Compound, Case, Theory, Remark, "Electron-impact ionization rate coefficient (Maxwellian electrons, kT = 2 eV) [m³/s]", "Electron-impact ionization rate coefficient (Maxwellian electrons, kT = 3 eV) [m³/s]", "Electron-impact ionization rate coefficient (Maxwellian electrons, kT = 5 eV) [m³/s]", "Electron-impact ionization rate coefficient (Maxwellian electrons, kT = 10 eV) [m³/s]"
gaseous Si(NEt2)2, name: bis(diethylamido)silicon, binary-encounter-Bethe (BEB) theory on Hartree-Fock orbitals with an ωB97M-V threshold, not checked against measurements, 1.1e-15, 6.9e-15, 4e-14, 2e-13
gaseous PdCl2, name: palladium dichloride, binary-encounter-Bethe (BEB) theory on Hartree-Fock orbitals with an ωB97M-V threshold, not checked against measurements; Hartree-Fock's electronic state may differ from DFT's, 1.6e-16, 1.7e-15, 1.2e-14, 6.9e-14
gaseous CrOCl3, name: trichlorooxochromium, binary-encounter-Bethe (BEB) theory on Hartree-Fock orbitals with an ωB97M-V threshold, not checked against measurements; its ionization threshold is unsure; Hartree-Fock's electronic state may differ from DFT's, 1.4e-16, 1.6e-15, 1.3e-14, 7.7e-14
gaseous Co(MeCp)(CO)2, name: dicarbonyl(methylcyclopentadienyl)cobalt, binary-encounter-Bethe (BEB) theory on Hartree-Fock orbitals with an ωB97M-V threshold, not checked against measurements; its ionization threshold is unsure; Hartree-Fock's electronic state may differ from DFT's, 7.5e-16, 4.4e-15, 2.4e-14, 1.2e-13
gaseous SbH2(NH2), name: amidodihydridoantimony, binary-encounter-Bethe (BEB) theory on Hartree-Fock orbitals with an ωB97M-V threshold, not checked against measurements, 3.3e-16, 2.4e-15, 1.4e-14, 6.4e-14
gaseous GaMe3(OMe2), name: (dimethyl ether)trimethylgallium, binary-encounter-Bethe (BEB) theory on Hartree-Fock orbitals with an ωB97M-V threshold, not checked against measurements, 5.5e-16, 4e-15, 2.5e-14, 1.3e-13
gaseous Si(SiH3), name: (silyl)silicon, binary-encounter-Bethe (BEB) theory on Hartree-Fock orbitals with an ωB97M-V threshold, not checked against measurements, 8.2e-16, 4.5e-15, 2.1e-14, 8.5e-14
gaseous MoHCl, name: chlorohydridomolybdenum, binary-encounter-Bethe (BEB) theory on Hartree-Fock orbitals with an ωB97M-V threshold, not checked against measurements; Hartree-Fock's electronic state may differ from DFT's, 3.5e-16, 2.6e-15, 1.6e-14, 7.3e-14
gaseous AlMe3(PH3), name: trimethyl(phosphine)aluminium, binary-encounter-Bethe (BEB) theory on Hartree-Fock orbitals with an ωB97M-V threshold, not checked against measurements, 5.8e-16, 4.3e-15, 2.7e-14, 1.3e-13
gaseous GeHMeCl2, name: dichloro(methyl)germane, binary-encounter-Bethe (BEB) theory on Hartree-Fock orbitals with an ωB97M-V threshold, not checked against measurements, 1.8e-16, 1.9e-15, 1.5e-14, 8.3e-14
gaseous WF6(NMe3), name: hexafluoro(trimethylamine)tungsten, binary-encounter-Bethe (BEB) theory on Hartree-Fock orbitals with an ωB97M-V threshold, not checked against measurements; Hartree-Fock's electronic state may differ from DFT's, 7.1e-17, 9.4e-16, 9.8e-15, 7.7e-14
gaseous MoCpMe2, name: (cyclopentadienyl)dimethylmolybdenum, binary-encounter-Bethe (BEB) theory on Hartree-Fock orbitals with an ωB97M-V threshold, not checked against measurements; Hartree-Fock's electronic state may differ from DFT's; a ground state's spin is unsure, 1e-15, 6.3e-15, 3.5e-14, 1.6e-13
gaseous HNsBu2, name: di-sec-butylamine, binary-encounter-Bethe (BEB) theory on Hartree-Fock orbitals with an ωB97M-V threshold, not checked against measurements, 4.7e-16, 3.8e-15, 2.6e-14, 1.5e-13
gaseous ZrH, name: zirconium monohydride, binary-encounter-Bethe (BEB) theory on Hartree-Fock orbitals with an ωB97M-V threshold, not checked against measurements; Hartree-Fock's electronic state may differ from DFT's; a ground state's spin is unsure, 1.8e-15, 7.6e-15, 2.8e-14, 8.8e-14
gaseous Fe(CO)3(SMe2), name: tricarbonyl(dimethyl sulfide)iron, binary-encounter-Bethe (BEB) theory on Hartree-Fock orbitals with an ωB97M-V threshold, not checked against measurements; Hartree-Fock's electronic state may differ from DFT's; a ground state's spin is unsure, 8.3e-16, 4.3e-15, 2.2e-14, 1.1e-13
gaseous ScCl3(NHMe2), name: trichloro(dimethylamine)scandium, binary-encounter-Bethe (BEB) theory on Hartree-Fock orbitals with an ωB97M-V threshold, not checked against measurements; Hartree-Fock's electronic state may differ from DFT's, 3e-16, 3.1e-15, 2.3e-14, 1.3e-13
gaseous MoCpMe, name: (cyclopentadienyl)(methyl)molybdenum, binary-encounter-Bethe (BEB) theory on Hartree-Fock orbitals with an ωB97M-V threshold, not checked against measurements; Hartree-Fock's electronic state may differ from DFT's, 1.4e-15, 7.4e-15, 3.6e-14, 1.6e-13
gaseous GeF4(PH3), name: tetrafluoro(phosphine)germanium, binary-encounter-Bethe (BEB) theory on Hartree-Fock orbitals with an ωB97M-V threshold, not checked against measurements, 5.3e-17, 6.3e-16, 6.1e-15, 4.5e-14
gaseous 1-C4F8, name: octafluoro-1-butene, binary-encounter-Bethe (BEB) theory on Hartree-Fock orbitals with an ωB97M-V threshold, not checked against measurements, 5.6e-17, 5.5e-16, 5.2e-15, 4.3e-14
gaseous NSi2H6, name: disilylaminyl radical, binary-encounter-Bethe (BEB) theory on Hartree-Fock orbitals with an ωB97M-V threshold, not checked against measurements, 1.6e-16, 1.6e-15, 1.2e-14, 6.7e-14
gaseous Rh(EtCp)(CO)2, name: dicarbonyl(ethylcyclopentadienyl)rhodium, binary-encounter-Bethe (BEB) theory on Hartree-Fock orbitals with an ωB97M-V threshold, not checked against measurements; Hartree-Fock's electronic state may differ from DFT's, 9e-16, 5.6e-15, 3.2e-14, 1.6e-13
gaseous W(O)H2, name: dihydridooxotungsten, binary-encounter-Bethe (BEB) theory on Hartree-Fock orbitals with an ωB97M-V threshold, not checked against measurements; Hartree-Fock's electronic state may differ from DFT's, 1.5e-16, 1.3e-15, 9.2e-15, 4.8e-14
gaseous AsEt2, name: diethylarsenic, binary-encounter-Bethe (BEB) theory on Hartree-Fock orbitals with an ωB97M-V threshold, not checked against measurements, 7.1e-16, 4.4e-15, 2.4e-14, 1.1e-13
gaseous GeCl2(NCMe), name: (acetonitrile)dichlorogermanium, binary-encounter-Bethe (BEB) theory on Hartree-Fock orbitals with an ωB97M-V threshold, not checked against measurements, 4.6e-16, 3.7e-15, 2.3e-14, 1.2e-13